| Crystal | Symmetry | Functional | Density [g/cc] | Average nearest-neighbor distance ⟨dNN⟩ [Å] | Lattice constant a [Å] | c-axis lattice parameter [Å] | ⟨d⟩ from the Rb site to its 3 NNs [Å] |
|---|---|---|---|---|---|---|---|
| RbLiTa2O6 | #155 | DFT-PBEsol | 7.363 | 2.109 | 5.577 | 13.82 | 2.693 |